Calculated properties

1. CaAg3Au2 (C2/m): r2SCAN σ_abs/V for a small spherical nanoparticle in water at λ = 400–700 nm 36 μm²/μm³, σ_abs/V for a small spherical nanoparticle in water at λ = 700–1350 nm 3.2 μm²/μm³
2. cubic MgBa₂SeO₆ (Fm-3m, #225): r2SCAN r2SCAN band gap before spin-orbit correction 1.53 eV
3. tetragonal Pd₁₂MnMg₃ (P4/mmm, #123): r2SCAN with spin–orbit coupling magnetic anisotropy energy density -0.11 MJ/m³, E_MAE -0.17 meV per magnetic atom, spin magnetisation 0.25 T
4. triclinic RbNaO₄ (P-1, #2): r2SCAN energy above the convex hull 37 meV per atom, atomisation energy per atom 3.06 eV/atom, volumetric mass density 2.82 g/cm3
5. orthorhombic TaMnCs₂S₄ (Fddd, #70): HSE06 computed band gap 0.56 eV
6. rhombohedral Cd₄RbAs₃ (R-3m, #166): HSE06 computed E_g (direct) 0.06 eV, computed band gap with SOC 0.00 eV
7. triclinic Co₃ZnRb₂F₁₂ (P-1, #2): r2SCAN+U Co–F nearest-neighbor distance 1.87 angstrom, Zn–F nearest-neighbor distance 1.96 angstrom, Rb–F nearest-neighbor distance 2.96 angstrom
8. Na3PrTm2S6 (C2/m): HSE06 (remark: 4f levels left out) computed band gap 3.19 eV
9. Ruddlesden–Popper Mn₂LaSr₂O₇: r2SCAN+U formation energy from the elements -2.88 eV/atom
10. orthorhombic Ag₅TlTe₄ (Immm, #71): r2SCAN+rVV10 EFG tensor eigenvalue V_zz for Tl -2.02 ×10²¹ V/m², EFG asymmetry parameter η at the Tl site 0.68
11. orthorhombic PdSc₂ (Pnma, #62): r2SCAN computed band gap 0.00 eV
12. orthorhombic AlHoGe (Cmcm, #63): r2SCAN average atomic basin volume of holmium from Bader analysis 17.0 Å3, average atomic basin volume of aluminum from Bader analysis 14.9 Å3, average atomic basin volume of germanium from Bader analysis 27.8 Å3
13. Nb9Co4Ge (I4/mcm): r2SCAN highest spin moment in any atom-centred sphere 1.31 μ_B, avg. spin splitting (VBM − 1 eV to VBM) 0.023 eV, mean spin splitting ⟨ΔE_s⟩ of the empty bands (lowest 1 eV) 0.026 eV, maximal spin polarization P of the charge current 10 %, stabilization energy of the best altermagnetic state over the best competing magnetic state 1.5 meV per magnetic atom
14. TiNbPtAl (Pmmm): r2SCAN ε_1 at 633 nm -5.6, optical dielectric constant (imaginary part, 633 nm) 16
15. tetragonal ZnNi₂Sc₂ (P4/mbm, #127): r2SCAN ε_1 at 633 nm -8.9, optical dielectric constant (imaginary part, 633 nm) 18
16. C4H14N16O2 (P-1): r2SCAN with spin–orbit coupling magnitude of the valence-band spin splitting 0.00 meV, valence-band spin-splitting coefficient α 0.00 eV Å, conduction-band spin splitting Δ_c 0.00 meV, linear spin-splitting coefficient of the conduction band 0.00 eV Å
17. tetragonal Tl₂MgSc (P4/mmm, #123): r2SCAN CIELAB lightness 85, redness (a*) 0.00, CIELAB b* 7, CIELAB chroma C* 7
18. rhombohedral RhBiSr₃O₆ (R-3c, #167): r2SCAN volume per atom 14.6 Å³ per atom
19. cubic Os₄UP₁₂ (Im-3, #204): r2SCAN partial DOS of U 6d states at E_F per eV and U atom 0.006, partial DOS of U 5f states at E_F per eV and U atom 0.48, partial DOS of Os 5d states at E_F per eV and Os atom 0.017, partial DOS of P 3p states at E_F per eV and P atom 0.008
20. Mn3O4(OH)2 (C2/m): r2SCAN+U formation energy from the elements -1.72 eV/atom
21. orthorhombic UCrSe₃ (Pnma, #62): r2SCAN magnetic moment at the Cr site 3.26 μ_B, magnetic moment at the U site 2.40 μ_B
22. trigonal Sn₃Sb₂Se₆ (P-3, #147): r2SCAN+rVV10 imaginary part of the interband dielectric function at 0.5 eV 0.26, imaginary part of the interband dielectric function at 0.75 eV 1.6, imaginary part of the interband dielectric function at 1 eV 3.0, imaginary part of the interband dielectric function at 1.25 eV 4.3, imaginary part of the interband dielectric function at 1.5 eV 8.5, imaginary part of the interband dielectric function at 2 eV 14
23. monoclinic C₄H₉N₇ (P2₁/m, #11): r2SCAN+rVV10 computed band gap 5.36 eV
24. rhombohedral PdMnBi₂O₆ (R3, #146): r2SCAN+U band-gap shift per unit pressure -18.1 meV/GPa, computed derivative of the band gap with respect to ln V 1.89 eV, computed volume deformation potential of the minimum direct band gap 1.67 eV, volume scaling exponent of the magnetic moment 0.31, K 104 GPa